{"formula": "orthorhombic Ba2Au3Si", "sg": "No. 25", "case": "Au-site Ag (Ag(Au)) (next to 2 Si), 1 in 12", "xc": "PBEsol", "substitution energy [eV]": 0.78}
{"formula": "monoclinic In2Se", "sg": "No. 12", "case": "In-site Cd (Cd(In)) (next to 4 In and 2 Se), 1 in 16", "xc": "r²SCAN", "remark": "doubtful: it includes the strain energy of another functional's geometry", "substitution energy [eV]": -0.13}
{"formula": "orthorhombic IrB", "sg": "No. 63", "case": "Ir-site Mn (Mn(Ir)), 1 in 16", "xc": "r²SCAN+rVV10", "substitution energy [eV]": 1.07}
{"formula": "monoclinic Zr4VCN4", "sg": "No. 8", "case": "Zr-site Sn (Sn(Zr)) (site 4 of 4), 1 in 12", "xc": "r²SCAN", "substitution energy [eV]": 6.57}
{"formula": "rhombohedral Sc3NbO", "sg": "No. 166", "case": "Nb-site Ta (Ta(Nb)), 1 in 7", "xc": "PET-MAD-S 1.6 (machine-learned potential)", "substitution energy [eV]": 0.25}
{"formula": "triclinic Na2ZrGe2O7", "sg": "No. 2", "case": "O-site N (N(O)) (site 4 of 7), 1 in 14", "xc": "r²SCAN+rVV10", "remark": "doubtful: it includes the strain energy of another functional's geometry", "substitution energy [eV]": 5.02}
{"formula": "monoclinic Pd3Ag2Sn", "sg": "No. 10", "case": "Pd-site Pt (Pt(Pd)) (next to 6 Ag, 4 Pd and 2 Sn), 1 in 12", "xc": "r²SCAN+SOC", "remark": "doubtful: it includes the strain energy of another functional's geometry", "substitution energy [eV]": 0.22}
{"formula": "monoclinic WMo3S2Se6", "sg": "No. 6", "case": "Mo-site Ta (Ta(Mo)) (site 2 of 3), 1 in 6", "xc": "r²SCAN+rVV10", "substitution energy [eV]": -0.29}